First-principles data

Q: What does DFT (PBEsol) give for TaNbCN (space group Pmm2)?
A: The density of states within about 0.2 eV of the Fermi energy is 0.527 states/eV per atom, the Fermi-surface average of v_F is 3.725 10⁵ m/s, the Voigt–Reuss–Hill shear modulus is 196.2 GPa, the Hill-averaged Young's modulus is 489.3 GPa, the orientationally averaged unscreened plasma frequency is 4.599 eV and the bulk resistivity × MFP, directional mean is 10.01 10⁻¹⁶ Ω m².

Task: estimate the DFT (PBEsol) result for RuIr (space group P-6m2, hexagonal).
Answer: density of states within about 0.2 eV of the Fermi energy 0.914 states/eV per atom, Fermi-surface average of v_F 5.298 10⁵ m/s, Voigt–Reuss–Hill shear modulus 180.3 GPa, Hill-averaged Young's modulus 465.8 GPa, elastic stiffness c11 666.5 GPa and elastic stiffness c12 220.8 GPa